Simulation summary

| Formula | Symmetry | Case | Theory | Wavenumber of the lowest-lying optical phonon at the Brillouin zone centre (negative if imaginary) [cm⁻¹] |
|---|---|---|---|---|
| RhCd<sub>2</sub> | P4/mmm | +1.6% biaxial strain in (001), no Poisson relaxation | MACE-MPA-0 (machine-learned potential) | 81.07 |
| CuCrS<sub>2</sub> | R3m | biaxially strained by +2% in the (0001) plane | GGA-PBEsol | 80.26 |
| rock-salt TiN | Fm-3m | +2.4% biaxial strain in the (001) plane | MEAM (force field) | 390.7 |
| Ge<sub>3</sub>C | P3m1 | - | MACE-MPA-0 (machine-learned potential) | 51.01 |
| YAlN<sub>2</sub> | P-3m1 | - | PET-OMat-S (machine-learned potential) | 76.92 |
| Bh-ordered CoPt | - | - | EAM (force field) | 123.1 |
| AlB<sub>4</sub>As<sub>5</sub> | R3m | - | PET-MAD-S 1.6 (machine-learned potential) | 71.44 |
| Ca<sub>2</sub>ZrTiO<sub>6</sub> | P4mm | - | rigid-ion Morse (force field) | -187.3 |
| Ba2HfZrO6 | P4/mmm | - | MACE-MPA-0 (machine-learned potential) | 80.12 |
| YInSi<sub>2</sub>O<sub>7</sub> | C2 | - | SevenNet-l3i5 (machine-learned potential) | 102.6 |
| BN | - | isolated sheet | GGA-PBE | 798.0 |
| NiCu2 | Fm-3m | - | SevenNet-l3i5 (machine-learned potential) | 169.7 |
| half-Heusler TiNiGe | F-43m | - | rSCAN | 246.1 |
| Au<sub>4</sub>N<sub>3</sub>Br<sub>3</sub> | C2 | - | GGA-PBE | -131.6 |
| CuInTe<sub>2</sub> | I-42d | - | PET-OMat-S (machine-learned potential) | 46.50 |
| BiGeSbTe4 | I-4m2, No. 119 | - | GGA-PBE | -112.1 |